Calculated properties

tin selenide, freestanding sheet by LDA (remark: doubtful) -> VBM depth below vacuum 6.3 eV
WTeO, sheet by PBE -> VBM depth below vacuum 3.9 eV
SnGeSb₄Te₈, freestanding sheet, in-plane ε_xx = ε_yy = +1% by SCAN -> VBM depth below vacuum 4.8 eV
CaI2, sheet by rSCAN -> VBM depth below vacuum 7.1 eV
WSSe, freestanding sheet by PBE0@PBE -> VBM depth below vacuum 5.9 eV
Ti2S3Se, sheet, +2% uniaxial strain along a shortest lattice vector by r2SCAN -> VBM depth below vacuum 6.6 eV
bismuth chloride, freestanding sheet, uniaxial ΔL/L_0 = -0.8% along the in-plane direction orthogonal to a shortest lattice vector by revPBE -> VBM depth below vacuum 7.7 eV
TiSn2Se6, sheet, -1.5% uniaxial strain along a shortest lattice vector by HSE06 (remark: doubtful: the result may owe much to the strain of another method's geometry) -> VBM depth below vacuum 5.9 eV
molybdenum disulfide, freestanding sheet by r2SCAN -> VBM depth below vacuum 6.1 eV
AuCuO₄Cl₂, freestanding sheet by PBE -> VBM depth below vacuum 6.8 eV
Bi₂Se₂Te, freestanding sheet, in-plane ε_xx = ε_yy = -2% by PBE -> VBM depth below vacuum 5.8 eV
In5GaTe2Se4, sheet, -3% biaxial strain in its plane by revPBE (remark: doubtful) -> VBM depth below vacuum 4.8 eV
Hf₂ZrS₆, freestanding sheet, in-plane ε_xx = ε_yy = +2% by PBE -> VBM depth below vacuum 6.5 eV
MoSTe, sheet, -2% uniaxial strain along a shortest lattice vector by HSE06@PBE (remark: doubtful) -> VBM depth below vacuum 6.1 eV
YSnSbS4, sheet by PBEsol (remark: doubtful) -> VBM depth below vacuum 5.6 eV
GeSnS₂Se₂, freestanding sheet by r2SCAN -> VBM depth below vacuum 6.2 eV
Bi₂Br₃I₃, freestanding sheet, uniaxially strained in-plane by +4.8%, normal to a shortest lattice vector, remaining dimensions unchanged by PBE (remark: doubtful) -> VBM depth below vacuum 6.8 eV
cadmium chloride, freestanding sheet, in-plane ε_xx = ε_yy = +0.8% by LDA -> VBM depth below vacuum 8.0 eV
CdZnCl₄, freestanding sheet, in-plane ε_xx = ε_yy = +1.2% by PBE -> VBM depth below vacuum 7.9 eV
TiSnS₄, freestanding sheet, fixed TiSnSe₄ cell by HSE06 -> VBM depth below vacuum 7.1 eV
Sn₂S₃Se, freestanding sheet, in-plane ε_xx = ε_yy = +1% by PBE (remark: doubtful) -> VBM depth below vacuum 6.2 eV
WSeTe, sheet, +2.25% uniaxial strain along a shortest lattice vector by LDA (remark: doubtful) -> VBM depth below vacuum 5.6 eV
NiTiO₂Br₂, freestanding sheet by RPBE (remark: doubtful) -> VBM depth below vacuum 5.9 eV
InGaSSe, freestanding sheet, in-plane ε_xx = ε_yy = -1.5% by r2SCAN+D4 (remark: doubtful) -> VBM depth below vacuum 5.8 eV
HfZrSe₄, freestanding sheet by PBE -> VBM depth below vacuum 5.5 eV
SnSSe, freestanding sheet, uniaxially strained in-plane by +2.25%, normal to a shortest lattice vector, remaining dimensions unchanged by LDA -> VBM depth below vacuum 6.4 eV
In₂SeS, freestanding sheet by PBE (remark: doubtful) -> VBM depth below vacuum 6.1 eV
WMoO₆, freestanding sheet by PBEsol+U (remark: doubtful) -> VBM depth below vacuum 8.2 eV
InTe, sheet, +1% biaxial strain in its plane by PBE0@PBE -> VBM depth below vacuum 6.1 eV
SnPS3, sheet by HSE06@PBE -> VBM depth below vacuum 6.2 eV
Sn₃BiSb₅Te₁₂, freestanding sheet by PBEsol -> VBM depth below vacuum 4.9 eV
BiVBr₆, freestanding sheet, uniaxially strained by +3% along a shortest lattice vector, transverse dimensions unchanged by WC -> VBM depth below vacuum 5.8 eV